Simulation summary

Compound; Symmetry; Case; Method; Remark; Result
Sc5Si3 (0001); P63/mcm; outermost layer a half-occupied layer of Sc, subsurface Sc3Si3; DFT-r2SCAN; -; work function 2.66 eV
SnAg3P7 (010); P21/m; outermost layer a half-occupied layer of AgSnP, subsurface Ag; DFT-r2SCAN; -; direction-averaged surface stress (tensile positive) 0.1 N/m
Mg6GeO8 (100); Fm-3m; outermost layer O, subsurface Mg4O2, from the bulk band edges; DFT-r2SCAN; -; electron affinity (EA) 0.84 eV
monoclinic ZrO2; P21/c; nearest-neighbor Ge_Zr–Mg_Zr pair; DFT-HSE06; -; "(2-/4-) defect level above the top of the valence band 4.01 eV; (2-/4-) defect level below the bottom of the conduction band 1.20 eV"
Ruddlesden-Popper SrLa2Al2O7; I4/mmm; (103) surface, ending in half a plane of Sr over O; DFT-r2SCAN; -; "unoccupied surface-state depth (E_c − E_ss) 0.23 eV; direction-averaged surface stress (tensile positive) 1.4 N/m"
3C-SiC; F-43m; O on C's site next to a vacancy of Si; DFT-HSE06; "v_Si(+1) can rearrange into a lower defect; v_Si can rearrange into a lower defect"; pairing energy (Fermi energy at the valence band edge, positive = bound) 2.08 eV
Bi4Pd4Sr3 (010); Immm; outermost layer Bi4Pd4Sr3, subsurface Bi4Pd4Sr3; r2SCAN+rVV10; -; surface energy γ 0.87 J/m²
Nb3ZrO6 (11-20); R-3; outermost layer O, subsurface O, NbO and NbO; DFT-r2SCAN; -; outward displacement of the outermost O atoms relative to the slab centre -0.12 Å